Simulation summary

With TASK, we obtain for O-site N near the a-Al₂O₃/a-In₃GaZn₂O₈ interface (at a depth of 0.1 Å in amorphous In₃GaZn₂O₈ from interface 1) (remark: one site in one model; includes a wider rearrangement of the stack; an unsure charge correction; its depth differs with its charge; the same calculation in HSE06 missed its lab check) a Fermi level above the amorphous In₃GaZn₂O₈ VBM at which charge states +4 and -1 have equal formation energy of 1.06 eV. Calculations on interstitial oxygen near the interface between amorphous HfO₂ and the underlying amorphous In₃GaZn₂O₈ (5.4 Å from interface 2 in a-In₃GaZn₂O₈, bonded to 2 O for q = +2 and to 2 In + 1 Zn for q = -2) with HSE06 (remark: one site in one model; the glass itself may hold the carrier; includes a wider rearrangement of the stack; the defect moves or rebonds away from this site; not converged with the cell's size; its depth differs with its charge; this method missed its lab check) yield a Fermi level above the amorphous In₃GaZn₂O₈ VBM at which charge states 0 and -2 have equal formation energy of 1.29 eV, an EC − Et (0/-2, a-In₃GaZn₂O₈) of 0.97 eV, a Fermi level above the amorphous HfO₂ VBM at which charge states 0 and -2 have equal formation energy of 1.47 eV and an EC − Et (0/-2, a-HfO₂) of 4.08 eV.